Computed values

compound, space group, method, conduction-band effective mass [mₑ]
SrZnO2, Pnma, "r2SCAN, without spin-orbit coupling, over all directions", 0.35
AgCs₂Cl₃, #62, r2SCAN+rVV10, 0.47
Sb(SO4)F3, P213, r2SCAN+rVV10, 0.78
IrGa₅Si₃O₁₅, #11, "HSE06 with spin-orbit coupling where it matters, over all directions", 0.40